DFT results

interfacial Mn occupying Al or Ga lattice sites in the Al$_{0.5}$Ga$_{0.5}$As/GaAs(001) heterostructure, 2D concentration of 1.56×10¹⁴ atoms per cm² by HSE => segregation energy from bulk GaAs 0.02 eV, segregation energy from bulk Al$_{0.5}$Ga$_{0.5}$As -0.04 eV, energy of partitioning from GaAs into Al$_{0.5}$Ga$_{0.5}$As 0.06 eV
crystalline Pt3Nb on amorphous Al2O3 by r²SCAN (remark: a learned potential made the glass; this method failed its lab check) => WF_eff 4.937 eV
PtGe$_2$/GaSb(110) by r2SCAN with HSE06 band edges (remark: this method failed a lab check: a barrier's change between two contacts on one III–V crystal; this method failed a lab check: a barrier's change between two nitrides or other such compounds on Si or Ge) => barrier height Φ$_{Bn}$ 0.52 eV, barrier height Φ$_{Bp}$ 0.02 eV
MnGa(001) [P4/mmm] on top of TaRuSb(100) [F$\bar{4}$3m] by r2SCAN+rVV10 => minimum distance across the interface d$_{min}$ 2.51 Å